| Compound | Space group | System | Functional | Remark | Result | measured |
|---|---|---|---|---|---|---|
| Co2Te | Cmcm | - | r2SCAN+rVV10 | - | magnetic moment 0.98 μB per atom | - |
| In7Bi2 | P-31m | - | PET-MAD-S 1.6 (machine-learned potential) | without LO-TO splitting | highest zone-center phonon 98 cm⁻¹ | - |
| Co5Ti6 | Immm | - | PET-OMat-S (machine-learned potential) | without LO-TO splitting | highest zone-center phonon 311 cm⁻¹ | - |
| SiO2 | P2_1/c | -2.25% equibiaxial strain in (100) | r2SCAN meta-GGA | - | electron effective mass 0.56 electron masses | SiO2 (amorphous): electron mass 0.5 m_e (film, tunnelling effective mass, thermally grown thin oxide, Fowler-Nordheim tunnelling) |
| Sc3RhCu2Al3 | P-62m | - | MS-B86bl | - | formation energy -0.62 eV per atom | - |
| RuCoCuAl | P4mm | [001], [110] shear strain component = +4.5% | PBEsol+SOC | - | magnetic moment 0.39 μB per atom | - |
| Rh3IrAl4 | P4/mmm | - | AM05 | - | formation energy -1.05 eV per atom | - |
| Y3CoZn2Al3 | P-62m | - | r2SCAN meta-GGA | - | volume 19.5 Å³ per atom | - |
| CIF3 | Cmc2_1 | +1.5% equibiaxial strain in (010) | MS2 | - | computed smallest direct gap 4.082 eV | - |
| In2Al3NSb4 | R3m | - | SOGGA | - | formation energy 0.13 eV per atom | - |
| C4H4Cl2 | P-1 | at 4.5 GPa | sX-LDA | - | computed band gap 2.64 eV | - |
| CoAg2AuIn2 | P3m1 | - | DFT (PBEsol) | - | magnetic moment 0.16 μB per atom | - |
| SrPdCu4 | P-6m2 | - | optB88-vdW | doubtful: it includes the strain energy of another functional's geometry | formation energy -0.25 eV per atom | - |
| V3Co2 | P4/mmm | - | EV93 | - | density of states within about 0.2 eV of the Fermi level 0.963 states/eV per atom; spin polarisation near the Fermi level 56.17 %; largest spin moment on one atom 1.320 μB | - |
| ZrTiSe2Te2 | P3m1 | at 1.5 GPa | r2SCAN meta-GGA | - | density of states within about 0.2 eV of the Fermi level 0.276 states/eV per atom | - |
| CdCrSi4O10 | P4/ncc | - | DFT (PBEsol) | - | magnetic moment 0.25 μB per atom | - |
| V3S2Te4 | P3m1 | FM | DFT-LDA | - | density of states within about 0.4 eV of the Fermi level 0.876 states/eV per atom; spin polarisation near the Fermi level -6.93 %; largest spin moment on one atom 0.552 μB | - |
| NbW3Se6Te2 | P-6m2 | -1.6% uniaxial deformation along [1-100] | r2SCAN+D3(BJ) | - | lattice constant a 3.323 Å; lattice constant c 27.02 Å; density 8.713 g/cm³; mean distance to the nearest neighbour 2.588 Å; shortest distance from Se to its first shell of neighbours 2.527 Å; longest distance from Se to its first shell of neighbours 2.547 Å | - |
| Ni2MnTaO6 | R3 | - | r2SCAN meta-GGA | - | density 7.240 g/cm³; mean distance to the nearest neighbour 1.962 Å; lattice constant a 5.059 Å; lattice constant c 13.95 Å; mean distance from the Mn site to its 6 nearest neighbours 2.029 Å | - |
| ScOI | Pmmn | - | GW (G₀W₀@HSE06) | - | computed band gap 4.80 eV | - |
| Mo3Co2NiSi3 | P3m1 | -2% uniaxial deformation along [1-100] | AM05 | - | density of states within about 0.2 eV of the Fermi level 0.614 states/eV per atom | - |
| Na2TiWN4 | I-4 | - | PBEsol0+SOC | - | computed band gap 4.24 eV | - |
| PbHgSe2 | P4/mmm | - | M06-SX | - | computed band gap 0.00 eV | - |
| ScNiBi2 | P4/nmm | - | MGGAC | - | computed band gap 0.00 eV | - |
| Ta2NbAl5 | I4/mmm | - | optB88-vdW | - | volume 16.7 Å³ per atom | - |
| PdNi6Ag3Sn2 | P-3m1 | - | SOGGA | - | computed band gap 0.00 eV | - |
| Hg7STe6 | I-4m2 | - | Stillinger-Weber (force field) | - | volume 32.3 Å³ per atom | - |
| Ta5W4 | P-3m1 | cell parameters taken from Cr5W4 | r2SCAN meta-GGA | - | density of states within about 0.2 eV of the Fermi level 0.444 states/eV per atom | - |
| Cu4P6N12O | I-43m | - | MN15-L | - | density of states within about 0.4 eV of the Fermi level 0.373 states/eV per atom; spin polarisation near the Fermi level -78.22 %; largest spin moment on one atom 0.591 μB | - |
| PbCd2STe2 | Imm2 | - | HSE06 hybrid DFT | - | lattice constant a 4.489 Å; lattice constant b 4.764 Å; lattice constant c 19.83 Å; density 5.634 g/cm³; mean distance to the nearest neighbour 2.761 Å; shortest distance from Te to its first shell of neighbours 2.819 Å | - |
| Sn3Ge7Pb2 | Cm | - | PET-OMAD-S (machine-learned potential) | without LO-TO splitting | highest zone-center phonon 237 cm⁻¹ | - |
| Ti2GaC | R3m | -2% uniaxial deformation along [1-100] | DFT-LDA | - | density of states within about 0.2 eV of the Fermi level 0.342 states/eV per atom; mean Fermi velocity 4.185 10⁵ m/s | - |